{"formula": "ordered Hf0.5Ti0.5O2", "sg": "I-4m2, #119", "xc": "MACE-MPA-0 (machine-learned potential)", "enthalpy of mixing ΔH_mix from the I41/amd end members TiO2 and HfO2 [meV per atom]": 13.64}
{"formula": "HfTi3O8", "sg": "C222", "xc": "MACE-MPA-0 (machine-learned potential)", "enthalpy of mixing ΔH_mix from the I41/amd end members TiO2 and HfO2 [meV per atom]": 6.077}